DFT results

r2SCAN ΔSCF on HSE06 geometries run on HfO2/SiO2 on strained Si0.75Ge0.25(001) lattice-matched in plane to Si, Si atom (bonded to 2 O at 1.64 to 1.66 Å, 1 Si at 2.31 Å and 1 Ge at 2.33 Å; bonded to the added O; 0.7 Å into the Si0.75Ge0.25 from the Si0.75Ge0.25/SiO2 interface at the channel's upper face) at a Si dangling bond (backed by one Ge, one O and one Si) with added OH (charge 0; 0.2 Å into the amorphous SiO2 from the Si0.75Ge0.25/SiO2 interface at the channel's upper face) in a stack (remark: atoms' shifts narrowly missed their lab check; one small model of the interface; the alloy is an ordered stand-in; the frozen core made Si's shifts 12% too large in test molecules) finished: Si 2p XPS peak shift towards higher binding energy from the mean peak position inside defect-free Si0.75Ge0.25 = 1.50 eV
PBEsol ΔSCF on r2SCAN geometries run on 4H-carborundum, complex formed by substitutional Ti on the Si site and interstitial H (Ti(Si)–H(i)), 4H polytype, charge -1, on the Si site with 4 C at 1.88 to 1.89 Å, atom: Si with 4 C at 1.86 to 1.92 Å, 1.9 Å from the defect (remark: such values missed their lab check; the frozen core may make Si's shifts 10 to 20% too large) finished: Si 2p core-level shift relative to the same site in the perfect crystal = -0.45 eV, Si 2p core-level binding energy shift relative to the average over Si sites in the perfect crystal = -0.47 eV
r2SCAN ΔSCF on HSE06 geometries run on nitrided SiO2 on the (0001) and (000-1) faces of 4H-SiC, Si atom (bonded to 3 O at 1.65 to 1.66 Å and 1 Si at 2.58 Å; 1.6 Å from the defect's centre; 5.2 Å into the amorphous SiO2 from the interface at the Si face (0001) of 4H-SiC) at an O vacancy (charge 0; 3.9 Å into the amorphous SiO2 from the interface at the Si face (0001) of 4H-SiC) in a stack (remark: atoms' shifts narrowly missed their lab check; one small model of the interface; the frozen core made Si's shifts 12% too large in test molecules) finished: Si 2p core-level shift (CLS) referenced to the same atom in the defect-free cell = -0.93 eV
r2SCAN ΔSCF on HSE06 geometries run on SiO2 on the Si3N4 substrate, Si atom (bonded to 1 O at 1.63 Å and 3 N at 1.72 to 1.80 Å; bonded to the added O; 3.1 Å into the amorphous Si3N4 from the interface) at interstitial O (charge +1; spin moment 1 μB; 2.9 Å into the amorphous Si3N4 from the interface) in a stack (remark: atoms' shifts narrowly missed their lab check; one small model of the interface; the mean of any spin-split line; atoms move off their sites; the frozen core made Si's shifts 12% too large in test molecules) finished: Si 2p chemical shift from the average binding energy in the bulk-like region of the amorphous Si3N4 in the absence of the defect = 1.17 eV
r2SCAN ΔSCF on HSE06 geometries run on compressively strained SiO2/Si(001) (1.5% biaxial), Si atom (bonded to 3 Si at 2.34 to 2.37 Å; 2.2 Å from the defect's centre; 3.3 Å into the Si from the interface) at a Si vacancy (charge 0; 2.1 Å into the Si from the interface) in a stack (remark: atoms' shifts narrowly missed their lab check; one small model of the interface; the frozen core made Si's shifts 12% too large in test molecules) finished: binding-energy shift of the Si 2p photoemission line from its mean position in the defect-free Si interior = -0.81 eV
r2SCAN ΔSCF on HSE06 geometries run on Si(001)/SiO2/HfO2 stack, Si atom (bonded to 3 O at 1.61 to 1.62 Å and 1 Si at 2.35 Å; bonded to the added O; 0.1 Å into the Si from the Si/SiO2 interface at the channel's upper face) at interstitial O (charge 0; 1.4 Å into the amorphous SiO2 from the Si/SiO2 interface at the channel's upper face) in a stack (remark: atoms' shifts narrowly missed their lab check; one small model of the interface; atoms move off their sites; the frozen core made Si's shifts 12% too large in test molecules) finished: binding-energy shift of the Si 2p photoemission line from its mean position in the defect-free Si interior = 2.51 eV
r2SCAN ΔSCF on HSE06 geometries run on film of SiO2 on (110) Si0.75Ge0.25 fully strained to Si, Si atom (bonded to 3 O at 1.60 to 1.64 Å and 1 Si at 2.42 Å; 1.2 Å from the defect's centre; 1.8 Å into the amorphous SiO2 from the interface) at an O vacancy (charge 0; 0.6 Å into the amorphous SiO2 from the interface) in a stack (remark: atoms' shifts narrowly missed their lab check; one small model of the interface; the frozen core made Si's shifts 12% too large in test molecules) finished: Si 2p core-level shift (CLS) referenced to the same atom in the defect-free cell = -0.77 eV